Computed values

MACE-MPA-0 (machine-learned potential) gives aluminum indium gallium arsenide (Al$_3$InGa$_2$As$_6$) in P1, no. 1 an energy of mixing from In2GaAs3 and Al2GaAs3 in the Imm2 structure of 8.759 meV/atom.

GGA-PBEsol predicts that aluminum indium gallium arsenide (AlIn$_3$Ga$_2$As$_6$) in P1, no. 1 has an energy of mixing from In2GaAs3 and Al2GaAs3 in the Imm2 structure of 3.434 meV/atom.